DFT results

Within r²SCAN shifted to the HSE06 gap, orthorhombic Ca2SiS4 in Fddd is found to have an onset of direct absorption at 1 per μm of 4.29 eV, a calculated onset above band gap of 0.56 eV, an onset of direct absorption at 10 per μm of 4.99 eV, a direct absorption at 589 nm of 0.00 per μm and an efficiency of an ideal solar cell 0.5 μm thick by direct absorption of 0.0 %.

Within HSE06, monoclinic Li3BiMnO6 in C2 is found to have a calculated least direct gap of 3.66 eV and a calculated band gap with spin-orbit coupling of 3.62 eV.